Calculated properties

With r2SCAN meta-GGA, we obtain for CsKSn2P2 (P63/mmc) a calculated Kane energy of the transition across the least direct gap of 1.56 eV.
Calculations on CaCuZnP2 (P2/m) with r2SCAN+rVV10 yield a net magnetic moment of 0.00 μB/atom.